Hg$_2$Mg$_2$SSe$_3$ [P3m1, trigonal] by PBEsol => lowest optical-branch frequency at the BZ center (negative for an imaginary mode) 18.72 cm⁻¹
AuTlRb$_2$H$_6$ [Fm$\bar{3}$m, cubic] by PET-MAD-S 1.6 (machine-learned potential) => lowest optical-branch frequency at the BZ center (negative for an imaginary mode) 80.70 cm⁻¹